DFT results

- β-Si3N4(0001) surface terminated with 6.0 NH2 and 6.0 NH per nm², band of the bend of NH bonded to two Si (one mode per cell) at the reacting site before the step N-HfCl3* + N2H4 → N-HfCl2(NHNH2)* + HCl (earlier: HfCl4 binds at N-H and loses Cl as HCl), 1.5 nm² supercell: rev-vdW-DF2 (remark: not checked against measurements) out-of-plane IR intensity per cell 5.4 km/mol
- amorphous InGaZnO4 with 6.9 OH per nm², band of the symmetric Si-Cl stretch of Cl bonded to Si (mixed with the Si-Si stretch of Si bonded to three Cl and Si; the highest in wavenumber of 3 such; one mode per cell) at the reacting site before the step O-Si(SiCl3)Cl2* + H2O → O-Si(SiCl3)Cl(OH)* + HCl (earlier: Si2Cl6 binds at O-H and loses Cl as HCl; SiCl3 = trichlorosilyl), 1.2 nm² cell: r2SCAN+rVV10 (remark: one small patch, and a learned potential made the glass) mean bond distance of the stretching bonds 2.053 Å, axial component of the bond's Cartesian interatomic force constant 14.1 eV/Å², fraction of the band's vibrational character from the assigned motion 46 %
- Zn adatom on free-standing 1L 1H-WSe2 with a V_W + 3V_Se defect complex of adjacent sites, cut from the upper face: HSE06+rVV10 on r2SCAN+rVV10 geometries (remark: the same calculation in r2SCAN+rVV10 missed its lab check) adsorption energy at the most stable site, relative to the isolated atom (positive = bound) 1.77 eV, transition-state energy for penetration relative to the free atom -1.45 eV, relative energy of the deepest site (zero: adatom on pristine sheet) -1.55 eV, energy at the top of the pass-through path measured from the adatom state on the pristine monolayer -1.23 eV
- TiN(111), with a full layer of NH in the places of the next N, N atom (in C4H12NSi; bonded to 2 C and Si) of the adsorbed product of the step N-H* + SiH2(NEt2)2 → N-SiH2(NEt2)* + HNEt2, coverage 1.08 per nm²: r2SCAN ΔSCF on r2SCAN+rVV10 geometries (remark: not checked against measurements; an idealized termination; the product may have lower forms; the hole is probably overscreened in this small cell) core-level N 1s binding-energy shift (relative to N bonded to 2 C and Si in gaseous SiH2(NEt2)2, after adding the adsorbate-free surface's work function) -1.71 eV, final-state (screening) part of the N 1s shift (relative to N bonded to 2 C and Si in gaseous SiH2(NEt2)2, after adding the adsorbate-free surface's work function) -1.27 eV